Computed values

| formula | system | functional | remark | layer-averaged cation Bader charge (cation layer 1) [e] | layer-averaged cation Bader charge (cation layer 2) [e] | layer-averaged cation Bader charge (cation layer 3) [e] | layer-averaged cation Bader charge (cation layer 4) [e] | layer-averaged cation Bader charge (cation layer 5) [e] | layer-averaged cation Bader charge (cation layer 6) [e] |
|---|---|---|---|---|---|---|---|---|---|
| wurtzite Al0.67Sc0.33N(0001) thin-film capacitor with its top and bottom Ir(111) electrodes shorted together | 8 cation planes thick, ordered alloy with zigzag chains of the rarer cation, fcc Ir strained to fit the film, abrupt single-domain model, polarized from bottom to top, with one N moved from the film's outermost layer into the electrode at the top interface, one per 55 Å², neutral cell, planes counted from the interface that the polarization points away from | r2SCAN+rVV10 | not checked against measurements | 2.22 | 2.22 | 2.22 | 2.23 | 2.23 | 2.22 |
| a shorted capacitor of wurtzite Al0.67Sc0.33N (0001) between Mo(110) electrodes | 8 cation planes thick, ordered alloy with zigzag chains of the rarer cation, bcc Mo strained to fit the film, abrupt single-domain model, with Al in place of the metal of the electrode's first plane at its top interface, polarized away from the top interface, planes counted from the interface that the polarization points away from | r2SCAN+rVV10 | not checked against measurements; an electrode reconstructed | 2.20 | 2.22 | 2.22 | 2.22 | 2.22 | 2.22 |
| short-circuited Ni(001)/Hf0.5Zr0.5O2(001)/Ni(001) capacitor with the film in the ferroelectric Pca2_1 phase | tFE = 10 cation layers, ordered cations, fcc-Ni strained to the FE lattice, abrupt monodomain model, P vs. cubic fluorite, layer 1 at the interface P points away from | r2SCAN+rVV10 | not checked against measurements | 2.58 | 2.67 | 2.67 | 2.67 | 2.67 | 2.67 |
| ferroelectric o-phase (Pca21) Hf0.5Zr0.5O2 (001) layer between two grounded O-terminated IrO2 (100) contacts | 8 cation planes thick, ordered alloy, rutile IrO2 strained to fit the film, abrupt single-domain model, polarization counted from cubic fluorite, with 1 O removed for each outermost cation at its top interface, polarized toward the top interface, planes counted from the interface that the polarization points away from | r2SCAN+rVV10 | not checked against measurements; some inner layers became tetragonal or distorted; an electrode reconstructed | 2.65 | 2.67 | 2.68 | 2.67 | 2.67 | 2.67 |